First-principles data

| Formula | Case | Method | Remark | Result |
|---|---|---|---|---|
| monoclinic HfO2(010) between TiN(001) electrodes with 7.5 more O per nm² | O atom (bonded to 1 Si at 1.73 Å and 3 Hf at 2.26 to 2.27 Å; bonded to the added Si; 4.4 Å into the monoclinic HfO2(010) from the electrode's outer plane) at Si on Hf's site (3.4 Å into the monoclinic HfO2(010) from the electrode's outer plane) in a stack | LAK ΔSCF on r²SCAN geometries | atoms' shifts narrowly missed their lab check; one small model of the interface; the oxide's binding energies are probably too high | O 1s XPS peak position in binding energy (EF = 0, calibrated to one measured peak) 531.75 eV |
| adsorbed H2 on Ru(0001) (cyclopentadienyl precoverage 1.3 nm⁻²) | slab area 1.59 × 10⁻¹⁴ cm² per cell | r²SCAN+rVV10//rev-vdW-DF2 | the same calculation in rev-vdW-DF2 missed its lab check on clean surfaces | E_ads (negative if bound) -0.65 eV |